DFT results

crystal & symmetry & experimental value & method & remark & result \\
\hline
rhombohedral Ga$_9$Cd$_3$Ag$_7$Te$_{20}$ & R3 & - & DFT-HSE06 & - & calculated smallest valence-to-conduction band separation at the same k-point 1.59 eV \\
RbTlEr4Ta2W4O24 & P-1 & - & PBE0 & 4f levels left out & calculated smallest valence-to-conduction band separation at the same k-point 6.37 eV \\
triclinic WSn$_4$O$_{11}$ & P$\bar{1}$ & - & DFT-HSE06 & - & calculated smallest valence-to-conduction band separation at the same k-point 3.65 eV; calculated band gap in the presence of spin-orbit coupling 3.65 eV \\
α-SnSe & - & smallest direct gap 1.3 eV & r2SCAN+rVV10 & - & calculated smallest valence-to-conduction band separation at the same k-point 1.13 eV \\
orthorhombic Hf$_2$Ba$_2$Ge$_3$O$_{12}$ & P2$_1$2$_1$2$_1$ & - & DFT-HSE06 & - & calculated smallest valence-to-conduction band separation at the same k-point 5.88 eV; calculated band gap in the presence of spin-orbit coupling 5.88 eV \\
tetragonal Al$_2$GeS & I$\bar{4}$2d & - & DFT-HSE06 & - & calculated smallest valence-to-conduction band separation at the same k-point 2.13 eV; calculated band gap in the presence of spin-orbit coupling 1.76 eV; crystallographic density D$_x$ 3.00 g/cm³; decomposition energy ΔE$_d$ (compound minus competing phases) 47 meV/atom \\
ramsdellite TiO2 & Pnma & density 3.87 g/cm³ (TiO2-R (ramsdellite)); TiO2 (anatase, I41/amd): smallest direct gap 3.5 eV & B3LYP & - & calculated smallest valence-to-conduction band separation at the same k-point 4.49 eV; crystallographic density D$_x$ 3.78 g/cm³; decomposition energy ΔE$_d$ (compound minus competing phases) 75 meV/atom \\
KI & Cmcm & KI (Fm-3m): band gap 6.17 eV & DFT-r2SCAN & - & calculated smallest valence-to-conduction band separation at the same k-point 4.36 eV \\
rhombohedral MgHfB$_2$O$_6$ & R$\bar{3}$ & - & DFT-HSE06 & - & calculated smallest valence-to-conduction band separation at the same k-point 6.95 eV \\
HgIn$_{2}$GeP$_{4}$ & No. 121 & - & DFT-HSE06 & - & calculated smallest valence-to-conduction band separation at the same k-point 1.08 eV; crystallographic density D$_x$ 5.42 g/cm³ \\
trigonal Al$_2$Te$_3$ & P3$_1$ & Al2Te3 (defect wurtzite): density 4.5 g/cm³; Al2Te3 (hexagonal, P63mc): band gap 2.2 eV; Al2Te3 (phase not stated): band gap 2.5 eV & DFT-HSE06 & - & calculated smallest valence-to-conduction band separation at the same k-point 2.25 eV; calculated band gap in the presence of spin-orbit coupling 1.96 eV; crystallographic density D$_x$ 4.49 g/cm³; decomposition energy ΔE$_d$ (compound minus competing phases) 20 meV/atom \\
zinc blende Ge$_{0.5}$Si$_{0.5}$ & - & - & DFT-HSE06 & - & calculated smallest valence-to-conduction band separation at the same k-point 2.54 eV \\
cubic Sn$_2$Zn$_3$K$_2$Sb$_6$ & I$\bar{4}$3m & - & DFT-HSE06 & - & calculated smallest valence-to-conduction band separation at the same k-point 0.90 eV \\
tetragonal Al$_5$SbTe$_2$ & I$\bar{4}$2m & - & DFT-HSE06 & - & calculated smallest valence-to-conduction band separation at the same k-point 1.17 eV \\
orthorhombic IrRhMgS$_4$ & Imma & - & DFT-HSE06 & - & calculated smallest valence-to-conduction band separation at the same k-point 1.58 eV; calculated band gap in the presence of spin-orbit coupling 1.54 eV \\
orthorhombic Be$_2$GeO$_4$ & Pnma & - & DFT-HSE06 & - & calculated smallest valence-to-conduction band separation at the same k-point 6.14 eV \\